First-principles data

At the r²SCAN, for the best-conducting or the mean polarisation level, LuCaC₄ (space group C2/m) shows a lowest plasmon resonance energy (max-conductivity or avg. polarization) of 2.41 eV.

According to r²SCAN+rVV10, for the best-conducting or the mean polarisation, Lu2NiSn6 (space group Cmmm) has a lowest plasmon resonance energy (max-conductivity or avg. polarization) of 14.46 eV.

At the r²SCAN, for the best-conducting or the mean polarisation level, BiThTe (space group P4/nmm) shows a lowest plasmon resonance energy (max-conductivity or avg. polarization) of 15.74 eV.

According to r²SCAN, for the best-conducting or the mean polarisation, AlIn₃Ca₂ (space group P3m1) has a lowest plasmon resonance energy (max-conductivity or avg. polarization) of 11.82 eV.

At the r²SCAN, for the best-conducting or the mean polarisation level, Sn₃Cu₂Mg₃ (space group Imm2) shows a lowest plasmon resonance energy (max-conductivity or avg. polarization) of 13.33 eV.

According to r²SCAN, for the best-conducting or the mean polarisation, Al₃Li (space group I4/mmm) has a lowest plasmon resonance energy (max-conductivity or avg. polarization) of 14.79 eV.

According to r²SCAN, for the best-conducting or the mean polarisation, Pd₂Te (space group P4/nmm) has a lowest plasmon resonance energy (max-conductivity or avg. polarization) of 14.66 eV.

According to r²SCAN, for the best-conducting or the mean polarisation, Re₄Mo₃WTi₂ (space group R-3m) has a lowest plasmon resonance energy (max-conductivity or avg. polarization) of 12.68 eV.

At the PBEsol, for the best-conducting or the mean polarisation level, AlRu₂TcY₂ (space group C2/m) (wavelength: 450, thickness: 10) shows a lowest plasmon resonance energy (max-conductivity or avg. polarization) of 15.66 eV.

According to r²SCAN, for the best-conducting or the mean polarisation, B20 AlPd (remark: above a zero of ε1 at 0.62 eV that is too damped to count) has a lowest plasmon resonance energy (max-conductivity or avg. polarization) of 18.91 eV.

According to r²SCAN, for the best-conducting or the mean polarisation, Hg₂Ca₃ (space group P4/mbm) has a lowest plasmon resonance energy (max-conductivity or avg. polarization) of 4.03 eV.

According to r²SCAN, for the best-conducting or the mean polarisation, Ti₇Hf₃Sc₂N₁₂ (space group P4/mmm) has a lowest plasmon resonance energy (max-conductivity or avg. polarization) of 2.57 eV.